With r2SCAN+rVV10, we obtain for Sn3IrS8 (space group R-3m) a Sn 5s projected DOS at the Fermi level (states/eV per Sn atom) of 0.035, a Sn 5p projected DOS at the Fermi level (states/eV per Sn atom) of 0.038, an Ir 5d projected DOS at the Fermi level (states/eV per Ir atom) of 1.35 and a S 3p projected DOS at the Fermi level (states/eV per S atom) of 0.80.
Calculations on IrPdSc$_{2}$ (space group P4/mmm) with DFT-r2SCAN yield a Sc 3d projected DOS at the Fermi level (states/eV per Sc atom) of 0.38, an Ir 5d projected DOS at the Fermi level (states/eV per Ir atom) of 0.18 and a Pd 4d projected DOS at the Fermi level (states/eV per Pd atom) of 0.19.
Calculations on Zr4NiN2 (space group Cmcm) with DFT-r2SCAN yield a Zr 4d projected DOS at the Fermi level (states/eV per Zr atom) of 0.70, a Ni 3d projected DOS at the Fermi level (states/eV per Ni atom) of 0.72 and a N 2p projected DOS at the Fermi level (states/eV per N atom) of 0.10.
Calculations on Zr3Au2Al7 (space group R-3m) with DFT-r2SCAN yield a Zr 4d projected DOS at the Fermi level (states/eV per Zr atom) of 0.75, an Au 5d projected DOS at the Fermi level (states/eV per Au atom) of 0.067 and an Al 3p projected DOS at the Fermi level (states/eV per Al atom) of 0.092.
With DFT-r2SCAN, we obtain for Cu$_{4}$La (space group I4/mmm) a La 5d projected DOS at the Fermi level (states/eV per La atom) of 1.07, a La 4f projected DOS at the Fermi level (states/eV per La atom) of 0.096 and a Cu 3d projected DOS at the Fermi level (states/eV per Cu atom) of 0.089.
Calculations on TiZn$_{5}$ (space group Cmmm) with DFT-r2SCAN yield a Ti 3d projected DOS at the Fermi level (states/eV per Ti atom) of 1.50 and a Zn 3d projected DOS at the Fermi level (states/eV per Zn atom) of 0.011.
Calculations on B$_{6}$TaTi$_{2}$ (space group P6/mmm) with DFT-r2SCAN yield a Ti 3d projected DOS at the Fermi level (states/eV per Ti atom) of 0.58, a Ta 5d projected DOS at the Fermi level (states/eV per Ta atom) of 0.39 and a B 2p projected DOS at the Fermi level (states/eV per B atom) of 0.057.
With DFT-r2SCAN, we obtain for CuSiSr (space group P6$_{3}$/mmc) a Sr 4d projected DOS at the Fermi level (states/eV per Sr atom) of 0.40, a Cu 3d projected DOS at the Fermi level (states/eV per Cu atom) of 0.23 and a Si 3p projected DOS at the Fermi level (states/eV per Si atom) of 1.08.
With DFT-r2SCAN, we obtain for SmNi2As2 (space group P4/nmm) a Sm 5d projected DOS at the Fermi level (states/eV per Sm atom) of 0.30, a Ni 3d projected DOS at the Fermi level (states/eV per Ni atom) of 0.42, an As 4s projected DOS at the Fermi level (states/eV per As atom) of 0.021 and an As 4p projected DOS at the Fermi level (states/eV per As atom) of 0.20.
Calculations on Y5Tl4In (space group P4/mmm) with DFT-r2SCAN yield an Y 4d projected DOS at the Fermi level (states/eV per Y atom) of 0.87, a Tl 6s projected DOS at the Fermi level (states/eV per Tl atom) of 0.060, a Tl 6p projected DOS at the Fermi level (states/eV per Tl atom) of 0.27, an In 5s projected DOS at the Fermi level (states/eV per In atom) of 0.049 and an In 5p projected DOS at the Fermi level (states/eV per In atom) of 0.21.
With r2SCAN+rVV10, we obtain for La$_{8}$Sb$_{4}$Te$_{3}$ (space group C2/m) a La 5d projected DOS at the Fermi level (states/eV per La atom) of 0.79, a La 4f projected DOS at the Fermi level (states/eV per La atom) of 0.10, a Sb 5s projected DOS at the Fermi level (states/eV per Sb atom) of 0.003, a Sb 5p projected DOS at the Fermi level (states/eV per Sb atom) of 0.079, a Te 5s projected DOS at the Fermi level (states/eV per Te atom) of 0.002 and a Te 5p projected DOS at the Fermi level (states/eV per Te atom) of 0.062.
Calculations on IrMgRuSi (space group F-43m) with DFT-r2SCAN yield a Ru 4d projected DOS at the Fermi level (states/eV per Ru atom) of 0.57, an Ir 5d projected DOS at the Fermi level (states/eV per Ir atom) of 0.29 and a Si 3p projected DOS at the Fermi level (states/eV per Si atom) of 0.14.